At the AK13 level, the neutral As vacancy (next to 3 Al and 1 Ga) in GaAl4P3As2 in Cm (cell size N_atoms = 30) shows a total spin magnetic moment of the cell of 1.002 Bohr magnetons and a highest spin moment of any atom of 0.288 Bohr magnetons. According to MS-B86bl, neutral interstitial Ar in Zn4Pt2La in P42/mnm (cell size N_atoms = 28) has an electronic DOS in a window of about ±0.4 eV centered on the Fermi energy of 0.344 states/eV per atom. At the HSE06+D3 level, an ultrathin sheet of Ga3In3SeTe5 in Cm (N = 2 layers) (remark: doubtful) shows an ionisation energy of 5.35 eV. According to r²SCAN, a neutral Sb interstitial in In7P6Sb in P1 (28-atom cell) has a theoretical energy gap between occupied and unoccupied states of 0.000 eV. According to PBEsol, the ordered Ba0.5Ca0.5F (10-10) surface in R-3m (film thickness 11.3 Å) has a work function φ of 2.45 eV. At the r²SCAN level, Cu on the Zn site in Ga2ZnMn in P4/mmm (1-in-8 replacement) shows an electronic DOS in a window of about ±0.4 eV centered on the Fermi energy of 0.250 states/eV per atom, a total spin magnetic moment of the cell of 0.000 Bohr magnetons and a highest spin moment of any atom of 3.665 Bohr magnetons. At the LDA level, a thin film exposing the (100) face of BeCN2 (~9 Å thick, indexed on the ordered crystal's axes, outermost C replaced by Ge) shows a CBM depth below vacuum of 4.57 eV. At the r²SCAN level, Ga on the B site (5-fold site) in Rh8Sr3B6 in Fmmm (1-in-12 replacement) shows a length of lattice vector a of 5.618 Å, a b of 9.978 Å, a c of 17.38 Å, an avg. dopant–NN distance (5 neighbors) of 2.405 Å and a relative variation of the volume per atom of 2.549 %. According to r²SCAN, a neutral Zr vacancy (13-fold site) in Zr3S in P1 (32-atom cell, S-rich) has an E_form of 0.57 eV. According to HSE06, the neutral Se vacancy (site 1 of 3) in Zn7S4Se3 in Cm (cell size N_atoms = 28) has an average nearest-neighbor outward relaxation at the defect site of -0.172 Å and a displacement d_max of the most displaced host atom of 0.740 Å. According to r²SCAN+D3(BJ), an ultrathin sheet of V2ZrHf2Se10 in C2/m (N = 2 layers) has a work function φ of 5.89 eV. According to r²SCAN, Ga on the Al site in AlV7 in R-3m (1-in-4 replacement) has a substitutional energy of -0.09 eV. At the EAM (force field) level, AgW5 in Cmmm shows a bulk modulus B0 of 255 GPa. According to HISS, the ordered ZnSe0.2Te0.8 (100) surface in I-4m2 (film thickness 6.4 Å) (remark: doubtful: it includes the strain energy of another functional's geometry) has a surface energy γ of 0.35 J m⁻². According to HSE06, In12YCa3 in P4/mmm (remark: doubtful) has an electronic DOS in a window of about ±0.4 eV centered on the Fermi energy of 0.411 states/eV per atom. According to HSE06, Zn2ZrSc in Fm-3m has a theoretical VBM–CBM gap of 0.00 eV. At the OFR2 level, YFe2Ga2C in P4/mmm shows an electronic DOS in a window of about ±0.4 eV centered on the Fermi energy of 0.616 states/eV per atom. At the HSE06 level, PdRbCsH4 in I-4m2 shows a formation energy per atom of -0.35 eV/atom. According to WC, the (10-10) surface of RhGe4 in P3121 (14.3 Å film) has a work function φ of 4.35 eV. At the PBEsol level, the NiPd2Te6 (010) surface in C2/m (film thickness 6.0 Å) shows a surface energy γ of 0.62 J m⁻². According to mBEEF, Mo on the Si site in SrSiO3 in Pm-3m (1-in-8 replacement) has a total spin magnetic moment of the cell of 2 Bohr magnetons. According to SOGGA, the GaNiYb (001) surface in Pnma (film thickness 14.7 Å) has a work function φ of 2.60 eV. At the LDA level, Ag on the Zn site in monoclinic MoZnO4 (1-in-4 replacement) shows a total spin magnetic moment of the cell of 0.939 Bohr magnetons and a highest spin moment of any atom of 0.385 Bohr magnetons. According to HSE06, the CoMnGe (10-10) surface in P-62m (film thickness 15.8 Å) has a work function φ of 4.39 eV.